DFT results

PBEsol run on Pb5Si3 (Cm) finished: volume = 32.3 Å³/atom
r²SCAN run on Ni2MoWGe4Si4 (C222, #21) finished: volume = 14.0 Å³/atom
r²SCAN run on SrPt2ZnMg (I-4m2, #119) finished: volume = 20.5 Å³/atom
r²SCAN+D3(BJ) run on TiTaCSe2 (P3m1, #156) finished: volume = 16.7 Å³/atom
LDA run on rhombohedral InSe, (0001) biaxial strain, ε = +1.2% finished: volume = 28.6 Å³/atom
PBEsol run on Ta3In (P4/mmm, #123), +2.4% strain applied along the [001] axis finished: volume = 18.5 Å³/atom
r²SCAN run on YScAlN3 (P3m1), +1.6% uniaxial strain along [1-100] finished: volume = 11.5 Å³/atom
LDA run on Ir2TiGa (Fm-3m, #225) finished: volume = 14.0 Å³/atom
MACE-MPA-0+D3(BJ) (machine-learned potential) run on BaBi2B2O7 (R32) finished: volume = 14.7 Å³/atom
SCAN run on GaAlN2 (R3m, #160), (0001) biaxial strain, ε = -1% finished: volume = 10.7 Å³/atom
PET-OMat-S (machine-learned potential) run on CaPd2SiAs (I4mm, #107) finished: volume = 18.4 Å³/atom
PBEsol run on Au2SiS3 (Cc, #9) finished: volume = 20.8 Å³/atom
PET-MAD-S 1.6+D3(BJ) (machine-learned potential) run on Ga4TeSe2S (Pm, #6) finished: volume = 25.4 Å³/atom
PET-OMAD-S (machine-learned potential) run on Hg5SeTe4 (I-4) finished: volume = 33.4 Å³/atom
optB88-vdW run on Li2Tl2STe2Se (C2, #5) finished: volume = 30.3 Å³/atom
r²SCAN+D3(BJ) run on IrGeSe4 (P-1, #2) finished: volume = 21.6 Å³/atom